Computed values

crystal & symmetry & system & functional & remark & result \\
\hline
La8Ge5As & I-4 & - & BEEF-vdW & - & near-Fermi-level density of states (DOS, window half-width ≈ 0.4 eV) 0.720 states/eV per atom \\
As2NbSi2Ti & P4mm & - & OFR2 & - & near-Fermi-level density of states (DOS, window half-width ≈ 0.4 eV) 0.308 states/eV per atom \\
Al2Cu9Ga & P4/mmm & Si replacing Al, 1 out of 8 & r2SCAN meta-GGA & - & near-Fermi-level density of states (DOS, window half-width ≈ 0.4 eV) 0.277 states/eV per atom \\
MgNi4Zn & F-43m & In substituting for Zn, 1 in 4 & r2SCAN meta-GGA & - & near-Fermi-level density of states (DOS, window half-width ≈ 0.4 eV) 0.932 states/eV per atom \\
SeTa2 & P4/nmm & - & vdW-DF-cx & - & near-Fermi-level density of states (DOS, window half-width ≈ 0.4 eV) 0.600 states/eV per atom \\
Mo3S4Se4Ta & P1 & As replacing Se (site 3 of 4), 1 out of 8 & GFN1-xTB (tight binding) & - & near-Fermi-level density of states (DOS, window half-width ≈ 0.4 eV) 0.575 states/eV per atom \\
Al7Ni & Fm-3m & - & r2SCAN-L & - & near-Fermi-level density of states (DOS, window half-width ≈ 0.4 eV) 0.419 states/eV per atom \\
Ga2LaSr & P-1 & neutral native Ga interstitial, 32-atom simulation cell & GGA-PBEsol & - & near-Fermi-level density of states (DOS, window half-width ≈ 0.4 eV) 0.777 states/eV per atom \\
CoSnTi & Pnma & - & r2SCAN+rVV10 & - & near-Fermi-level density of states (DOS, window half-width ≈ 0.4 eV) 0.521 states/eV per atom \\
CGe7Si8 & Pmm2 & neutral Ge vacancy (site 3 of 5), 32-atom simulation cell & GGA-PBEsol & - & near-Fermi-level density of states (DOS, window half-width ≈ 0.4 eV) 0.212 states/eV per atom \\
In7MgSr2 & P-4m2 & - & HSE06 hybrid DFT & - & near-Fermi-level density of states (DOS, window half-width ≈ 0.4 eV) 0.254 states/eV per atom \\
ordered NbWS2.5Te1.5 & Cm & - & rVV10 & - & near-Fermi-level density of states (DOS, window half-width ≈ 0.4 eV) 0.511 states/eV per atom \\
Fe2InZr2 & P4/mbm & Ta replacing Zr, 1 out of 12 & MS-PBEl & - & near-Fermi-level density of states (DOS, window half-width ≈ 0.4 eV) 0.727 states/eV per atom; near-E_F spin polarization -5.14 %; total magnetic moment per cell 19.31 Bohr magnetons; max. atomic spin moment m_s 2.108 Bohr magnetons \\
Ba4Mo2O3S5 & C2/m & - & r2SCAN meta-GGA & - & near-Fermi-level density of states (DOS, window half-width ≈ 0.4 eV) 0.437 states/eV per atom \\
AlLa & Cmcm & Sn replacing Al (10-fold site), 1 out of 16 & r2SCAN+SOC & - & near-Fermi-level density of states (DOS, window half-width ≈ 0.4 eV) 0.656 states/eV per atom \\
Mo3S4Se4V & Imm2 & - & r2SCAN+rVV10 & - & near-Fermi-level density of states (DOS, window half-width ≈ 0.4 eV) 0.292 states/eV per atom \\
MgO8Ti4 & I-4m2 & neutral native Ti interstitial, 26-atom simulation cell & HSE06 hybrid DFT & doubtful: a missing or small moment may come from starting with too little spin, or none & near-Fermi-level density of states (DOS, window half-width ≈ 0.4 eV) 0.145 states/eV per atom \\
InIr2Nb2 & P4/mbm & Ge replacing In, 1 out of 6 & HSE06 hybrid DFT & - & near-Fermi-level density of states (DOS, window half-width ≈ 0.4 eV) 0.403 states/eV per atom \\
In3Sr2 & C2/m & Cd replacing In (9-fold site), 1 out of 18 & GGA-PBEsol & - & near-Fermi-level density of states (DOS, window half-width ≈ 0.4 eV) 0.756 states/eV per atom \\
L12 Rh3Ta & - & Ag replacing Ta, 1 out of 8 & OFR2 & - & near-Fermi-level density of states (DOS, window half-width ≈ 0.4 eV) 0.747 states/eV per atom \\
TaN & P-62m & Ga substituting for Ta (6-fold site), 1 in 18 & optPBE-vdW & - & near-Fermi-level density of states (DOS, window half-width ≈ 0.4 eV) 0.139 states/eV per atom \\
MnBiO4 & Cmmm & Mg substituting for Mn, 1 in 4 & r2SCAN meta-GGA & - & near-Fermi-level density of states (DOS, window half-width ≈ 0.4 eV) 0.138 states/eV per atom; near-E_F spin polarization 32.77 %; total magnetic moment per cell 10.2 Bohr magnetons; max. atomic spin moment m_s 3.450 Bohr magnetons \\
Ca2HfIr3 & P63/mmc & - & HSE06 hybrid DFT & - & near-Fermi-level density of states (DOS, window half-width ≈ 0.4 eV) 0.477 states/eV per atom \\
UScS3 & Cmcm & - & r2SCAN meta-GGA & - & near-Fermi-level density of states (DOS, window half-width ≈ 0.4 eV) 0.515 states/eV per atom; near-E_F spin polarization 77.13 %; max. atomic spin moment m_s 2.297 Bohr magnetons \\
D03 triiron aluminide & - & Hg replacing Al, 1 out of 8 & DFT-LDA & - & near-Fermi-level density of states (DOS, window half-width ≈ 0.4 eV) 1.118 states/eV per atom; near-E_F spin polarization -27.70 %; total magnetic moment per cell 47.87 Bohr magnetons; max. atomic spin moment m_s 2.387 Bohr magnetons \\
Ba2ScZrO6 & Fm-3m & Ti substituting for Zr, 1 in 4 & MS0 & doubtful & near-Fermi-level density of states (DOS, window half-width ≈ 0.4 eV) 0.655 states/eV per atom \\
rhombohedral Bi & R-3m & Ge substituting for Bi, 1 in 32 & TM & doubtful & near-Fermi-level density of states (DOS, window half-width ≈ 0.4 eV) 0.251 states/eV per atom \\
FeSiTi & Pnma & - & GGA-PBEsol & - & near-Fermi-level density of states (DOS, window half-width ≈ 0.4 eV) 0.562 states/eV per atom \\
Ni2W & Immm & - & r2SCAN meta-GGA & - & near-Fermi-level density of states (DOS, window half-width ≈ 0.4 eV) 0.573 states/eV per atom \\
NiB & Cmcm & O substituting for B, 12.5% O & GGA-PBEsol & - & near-Fermi-level density of states (DOS, window half-width ≈ 0.4 eV) 0.392 states/eV per atom \\
Fe4Rh4Ni5 & P-1 & neutral Ni-on-Fe antisite, 26-atom cell & r2SCAN+rVV10 & - & near-Fermi-level density of states (DOS, window half-width ≈ 0.4 eV) 0.764 states/eV per atom; near-E_F spin polarization -37.27 %; total magnetic moment per cell 36.56 Bohr magnetons; max. atomic spin moment m_s 3.261 Bohr magnetons \\
Ag2Au2BiIn2Sb & Amm2 & - & r2SCAN meta-GGA & - & near-Fermi-level density of states (DOS, window half-width ≈ 0.4 eV) 0.379 states/eV per atom \\